First-principles data

Task: estimate the r2SCAN result for an O atom (bonded to 2 In and 2 Zn; 2.68 Å from the defect) at an O vacancy holding one H (charge +1; as H on metal; the missing O was bonded to 3 In and 1 Ga; nearest metals Ga at 1.9 Å, In at 2.3 Å, In at 2.4 Å, In at 2.5 Å and In at 3.0 Å) in low-density amorphous InGaZnO₄ (5.53 g/cm³) (remark: not checked against measurements; a learned potential made the glass; without the cell's charged background, about 0.2 eV higher per unit of positive charge; with the core hole its sign may differ).
Answer: initial-state oxygen 1s core-electron binding energy minus its mean value in the film without defects 0.15 eV and O 1s binding energy shift in the initial-state approximation, relative to the same atom without the defect 0.34 eV